the dissociation step *CH3NH2 → *CH3 + *NH2 on the (110) facet of RuAl terminated by both Al and Ru was studied in harmonic transition-state theory on rev-vdW-DF2 (remark: this method missed its lab check on barriers), where its lg(k_fwd/s⁻¹) at 200 °C equals -7.7, its lg(k_fwd/s⁻¹) at 300 °C equals -4.1, its lg(k_fwd/s⁻¹) at 400 °C equals -1.5, its log10 of the reverse rate constant in s⁻¹ at 300 °C, per site at unit coverages equals -6.4 and its reactive sticking coefficient at 300 °C (log10) equals -10.5.
an isolated Al atom adsorbed at the B-type ledge of Ru(0001) (triangular microfacet geometry) was studied in transition-state theory on PBEsol (remark: the same calculation in r2SCAN+rVV10 missed its lab check on barriers), where its jump rate per path parallel to the step at its foot, 25 °C equals 1.2e+07 s⁻¹, its jump rate per path parallel to the step at its foot, 100 °C equals 1.5e+08 s⁻¹, its jump rate per path parallel to the step at its foot, 250 °C equals 2.6e+09 s⁻¹ and its jump rate per path parallel to the step at its foot, 400 °C equals 1.3e+10 s⁻¹.
Within DFT (PBEsol), the band of the Si-O stretch of O bonded to In and Si (one mode per cell) at the reacting site after the step In-O-H* + HfCl4 → In-O-HfCl3* + HCl (earlier: InMe3 binds at O-H and loses Me as CH4, then H2O replaces the grafted group's Me with OH, releasing CH4 (twice)) on SiO2(101) (α-cristobalite, 4.9 single silanols/nm²) (slab model with a cell area of 1.6 nm²) (remark: another conformer than in r2SCAN+rVV10; the product may have lower forms) is found to have an average length of the stretching bonds of 1.599 Å.
Ga on Si's site next to interstitial Cr in diamond cubic Si in Fd-3m (net spin 4 μB at charge +1 and 5 μB at charge 0) was studied in DD-r2SCAN (remark: such values missed their lab check), where its photon energy of vertical emission on electron capture at charge +1, if radiative equals 0.84 eV, its vertical photoionization energy for electron emission from charge state 0 equals 0.96 eV, its vertical emission energy for radiative capture of a hole by the defect in charge state 0 equals 0.19 eV and its Franck-Condon photoionization energy for hole release from charge +1 equals 0.31 eV.